Calculated properties

InGaZnO<sub>4</sub> in #10, (N<sub>O</sub>–N<sub>O</sub>) defect complex, Ga and Zn ordered in rows, charge +3, spin 1/2, on the O site with 2 Ga and 2 Zn at a mean 1.99 Å and the O site with 1 Ga and 3 In at a mean 2.15 Å, about Cs symmetry; HSE06; net spin on all the Ga atoms: 0.05 electrons; net spin on all the In atoms: 0.03 electrons; net spin on all the N atoms: 0.79 electrons; net spin on all the O atoms: 0.09 electrons; net spin on all the Zn atoms: 0.03 electrons